Compound, Symmetry, Case, Method, Result
In₆N₂P₂SbAs, "P1, no. 1", -, MACE-MPA-0 (machine-learned potential), lowest optical phonon at the zone centre (negative if imaginary) 44.57 cm⁻¹
Cd₂Ge₂BiAs₃, "C2, no. 5", -, GGA-PBEsol, lowest optical phonon at the zone centre (negative if imaginary) 30.40 cm⁻¹
Sr₂AlAsO₆, "Fm-3m, no. 225", "+2% strain along the [111] axis, no transverse cell relaxation", r2SCAN+D3(BJ)-ATM, lowest optical phonon at the zone centre (negative if imaginary) 116.8 cm⁻¹; mean electronic relative permittivity 3.828; long-wavelength refractive index (mean over directions) 1.956
BaGaAlTe₄, "P4/nbm, no. 125", -, r2SCAN+D3(BJ)-ATM, lowest optical phonon at the zone centre (negative if imaginary) 30.14 cm⁻¹; mean electronic relative permittivity 6.775; long-wavelength refractive index (mean over directions) 2.603
CaRuO4, I41/a, -, HSE, lowest optical phonon at the zone centre (negative if imaginary) 89.80 cm⁻¹
RbFeF₆, "R-3m, no. 166", in the RbRuF₆ lattice, GGA-PBEsol, lowest optical phonon at the zone centre (negative if imaginary) 11.51 cm⁻¹
ScC3O6H3, R3m, on the lattice of YC3O6H3, GGA-PBEsol, lowest optical phonon at the zone centre (negative if imaginary) 134.3 cm⁻¹; mean electronic relative permittivity 3.510; long-wavelength refractive index (mean over directions) 1.874; birefringence (extraordinary less ordinary index) -0.110
LaLuS₃, "Cmcm, no. 63", -, r²SCAN, lowest optical phonon at the zone centre (negative if imaginary) 53.99 cm⁻¹; mean electronic relative permittivity 6.614; long-wavelength refractive index (mean over directions) 2.572